Calculated properties

| Crystal | Symmetry | Case | Functional | Remark | Result |
|---|---|---|---|---|---|
| rutile MgF₂ | - | (110) surface plane, 13.1 Å film | SevenNet-l3i5 (machine-learned potential) | - | surface energy per unit area 0.6 J/m² |
| Zr7C3N4 | Cm | neutral C vacancy (site 2 of 3), 42-atom cell, from the pure elements | SOGGA | doubtful: it includes the strain energy of another functional's geometry | formation enthalpy 1.5 eV |
| Ta₃Sn | P4/mmm | neutral Sn-on-Ta antisite (site 2 of 2), 32-atom cell, Ta-rich | PET-OMAD-S (machine-learned potential) | - | formation enthalpy 0.7 eV |
| Sc₂Zn₂Sn | P4/mbm | neutral vacancy on the Sn sublattice, 30-atom cell, from the pure elements | r2SCAN+SOC | doubtful: it includes the strain energy of another functional's geometry | formation enthalpy 2.6 eV |
| AlNbCN | P3m1 | (112̄0) surface plane, 8.1 Å film | DFT (LDA) | doubtful: it includes the strain energy of another functional's geometry | surface energy per unit area 1.9 J/m² |
| FePt₂Au | P4/mmm | - | DFT-PBEsol | - | E_f -0.1 eV per atom |
| Ba₃Ni₂O₆ | I4/mmm | substitutional Pt impurity at the Ni site, 1 in 8 | DFT-r2SCAN | - | lattice parameter a 3.920 Å; unit-cell parameter c 21.64 Å; avg. dopant–NN distance (5 neighbors) 2.040 Å; change in cell volume per atom 1.262 % |
| VNiP | P-62m | - | AM05 | - | DOS near E_F (about ±0.4 eV) 0.935 states/eV per atom |
| Ti₂Co₂Cu | P4/mbm | (101) surface plane, 10.5 Å film | r2SCAN+rVV10 | - | DOS near E_F (about ±0.2 eV) 0.691 states/eV per atom |
| Sc4As3S | Cmmm | Lu substituting for Sc (next to 4 As and 2 S), 1 in 16 | DFT-PBEsol | - | DOS near E_F (about ±0.4 eV) 0.254 states/eV per atom |
| Cs₃RbK₂Sb₂ | P3m1 | substitutional Ba impurity at the K site (site 1 of 2), 1 in 8 | r2SCAN+D4 | doubtful: the moment doesn't fit the electron count, so bands are partly filled on this k-mesh | M_tot per cell 0.750 Bohr magnetons; max. atomic spin moment m_s 0.130 Bohr magnetons |
| stannite Cu₂CdSiTe₄ | - | substitutional Cr impurity at the Cd site, 1 in 4 | DFT-r2SCAN | - | energy of substitution 0.8 eV |